r2SCAN+SOC gives ordered GaP<sub>0.25</sub>Sb<sub>0.75</sub> in R3m a density of states N(E) averaged over approximately E<sub>F</sub> ± 0.4 eV of 0.038 states/eV per atom.

PBEsol+DMFT gives Cu<sub>2</sub>Ag<sub>5</sub>Co<sub>7</sub> in P3m1 a largest long-lived d-shell local moment in the paramagnetic state of 1.489 μB and a largest unscreened (instantaneous) d-shell local moment of 1.821 μB.

PBEsol+SOC gives the (010) surface of Pt5Ni in Cmmm (5.8 Å film) a surface energy σ of 2.09 J m⁻².

PET-OMAD-S (machine-learned potential) gives Ga<sub>3</sub>Al<sub>3</sub>AgSr in P4mm a V/N of 20.0 A^3/atom.

HISS gives ordered Ga<sub>0.5</sub>Al<sub>0.5</sub>Se<sub>0.5</sub>S<sub>0.5</sub> in P-3m1 (remark: doubtful: the cells may differ in a second way, such as a distortion that only some of them made, so their differences needn't come from the stated change) a calculated smallest direct gap of 3.299 eV.

r2SCAN gives a neutral calcium vacancy (V<sub>Ca</sub>) (4-fold site) in Sn<sub>3</sub>Ca<sub>5</sub>H in Fmmm (cell size N<sub>atoms</sub> = 36) a density of states N(E) averaged over approximately E<sub>F</sub> ± 0.4 eV of 0.468 states/eV per atom.

PBEsol predicts that a (11-20) film of In<sub>2</sub>AgNi<sub>2</sub> (thickness ≈ 9 Å) has an E<sub>vac</sub> − E<sub>F</sub> of 4.45 eV.

PBEsol predicts that a (10-10)-oriented Al<sub>3</sub>CuZr<sub>3</sub>Si<sub>2</sub> surface in P-62m (t<sub>film</sub> = 5.8 Å) has a surface energy σ of 1.93 J m⁻².

r2SCAN predicts that a neutral As vacancy (site 1 of 4) in Ga4BAs4Sb in R3m (40-atom cell, from the pure elements) has an E<sub>form</sub> of 1.84 eV.

LDA predicts that niobium substituting for tin (Nb<sub>Sn</sub>) (site 2 of 3) in Sn<sub>3</sub>HfS<sub>8</sub> in Pm (substitution level 1/6) (remark: doubtful) has a net magnetic moment of the simulation cell (spin only) of 0.313 μB and a largest local spin magnetic moment μ<sub>spin</sub> of 0.145 μB.

HSE12s predicts that a (110)-oriented Cu<sub>2</sub>NiMo surface in P4mm (t<sub>film</sub> = 7.3 Å) has a density of states N(E) averaged over approximately E<sub>F</sub> ± 0.2 eV of 0.510 states/eV per atom.

r2SCAN gives Ca substituting for Mg in MgLa4Zn in P4/mmm (1 in 4) a unit-cell edge length a of 3.905 Å, a c lattice constant of 12.67 Å, an average bond length at the dopant site (8 nearest neighbors) of 3.558 Å and a relative change in volume per atom of 1.878 %.

PBEsol predicts that a (010)-oriented RhMgSi<sub>2</sub> surface in Cmcm (t<sub>film</sub> = 8.9 Å) has an E<sub>vac</sub> − E<sub>F</sub> of 3.66 eV.

r2SCAN+rVV10 gives FeSi in Pm-3m a density of states N(E) averaged over approximately E<sub>F</sub> ± 0.4 eV of 0.475 states/eV per atom.

PBEsol predicts that a (010)-oriented CdTlSb surface in Pnma (t<sub>film</sub> = 7.4 Å) has an E<sub>vac</sub> − E<sub>CBM</sub> of 4.03 eV.

optPBE-vdW gives magnesium substituting for zinc (Mg<sub>Zn</sub>) in Sn<sub>2</sub>Zn in I4/mcm (substitution level 1/8) (remark: doubtful: it relaxed to a cell whose proportions differ from the given one's by over 8%) an energy of substitution of -0.28 eV.

r2SCAN predicts that silver substituting for zinc (Ag<sub>Zn</sub>) in ordered Hg<sub>0.5</sub>Zn<sub>0.5</sub>Se in I-42d (substitution level 1/8) has a unit-cell edge length a of 5.928 Å, a c lattice constant of 11.87 Å, an average bond length at the dopant site (4 nearest neighbors) of 2.586 Å and a relative change in volume per atom of 0.837 %.

r2SCAN+rVV10 gives a neutral antimony vacancy (V<sub>Sb</sub>) (8-fold site) in MnCaSb<sub>2</sub> in P4/nmm (vs. pure elements, 32 atoms/cell) (remark: not the ground state; doubtful) an E<sub>form</sub> of 1.13 eV.

r2SCAN predicts that ordered Mg<sub>0.5</sub>Cd<sub>0.25</sub>Hg<sub>0.25</sub>Se in Cm has a directionally averaged hole effective mass (harmonic mean) of 0.301 mₑ and an excess enthalpy over a mechanical mixture of R3m Cd<sub>3</sub>HgSe<sub>4</sub> and R3m Mg<sub>3</sub>HgSe<sub>4</sub> of 1.456 meV/atom.

MACE-MPA-0 (machine-learned potential) gives RuNi<sub>3</sub>Sr<sub>2</sub>Ge<sub>4</sub> in C222 a V/N of 18.7 A^3/atom.

r2SCAN gives Ir<sub>6</sub>CrMn in P-6m2 a ν (Hill average) of 0.271, a polycrystalline longitudinal elastic wave velocity v<sub>l</sub> of 5.081 km/s, a S-wave velocity of the polycrystalline material of 2.848 km/s and a Debye characteristic temperature from elastic data of 393.8 K.

r2SCAN gives Ga<sub>4</sub>AgAu<sub>3</sub>Y<sub>2</sub> in P-4m2 a unit-cell edge length a of 4.255 Å and a c lattice constant of 10.78 Å.

HSE12 gives a (10-10)-oriented Zn<sub>3</sub>SeTe<sub>2</sub> surface in P6<sub>3</sub>mc (t<sub>film</sub> = 7.2 Å) a calculated smallest direct gap of 2.707 eV.

HSE06 predicts that scandium substituting for yttrium (Sc<sub>Y</sub>) (next to 12 Cu, 1 Ga and 3 Y) in GaCu<sub>8</sub>Y<sub>3</sub> in Cm (substitution level 1/9) (remark: doubtful: it includes the strain energy of another functional's geometry) has an energy of substitution of 0.05 eV.

CAM-B3LYP gives TlHg<sub>2</sub>CsTeSe<sub>3</sub> in P1 (remark: doubtful: it includes the strain energy of another functional's geometry) an excess enthalpy over a mechanical mixture of I222 CsHg<sub>2</sub>TlTe<sub>4</sub> and I222 CsHg<sub>2</sub>TlSe<sub>4</sub> of 4.376 meV/atom.

r2SCAN predicts that EuF3 in Pnma has a largest local spin magnetic moment μ<sub>spin</sub> of 5.964 μB.

PET-OMat-S+D3(BJ) (machine-learned potential) gives Sr<sub>3</sub>Si<sub>2</sub>As<sub>4</sub> in C2/c a formation energy of -0.83 eV atom⁻¹.

PBEsol gives AuAsTe in Cm a shortest interatomic distance d<sub>min</sub> of 2.562 Å.

PBEsol predicts that Pd<sub>2</sub>Ti<sub>3</sub> in P4/mmm has a calculated energy gap of 0.00 eV.

r2SCAN predicts that the (010) surface of Sc3AsTe2 in C2/c (18.0 Å film) has a surface energy σ of 1.18 J m⁻².

PBEsol predicts that zirconium substituting for titanium (Zr<sub>Ti</sub>) (site 2 of 2) in RuTi<sub>2</sub>HfO<sub>8</sub> in Pmmm (substitution level 1/6) (remark: not the ground state; doubtful: the cell isn't fully relaxed) has a density of states N(E) averaged over approximately E<sub>F</sub> ± 0.4 eV of 0.271 states/eV per atom, a spin polarization around the Fermi energy of -57.38 %, a net magnetic moment of the simulation cell (spin only) of 5.905 μB and a largest local spin magnetic moment μ<sub>spin</sub> of 1.174 μB.

PBEsol gives a neutral Al-on-In antisite in InGa2AlAs4 in I-4 (32-atom cell, from the pure elements) an E<sub>form</sub> of -0.44 eV.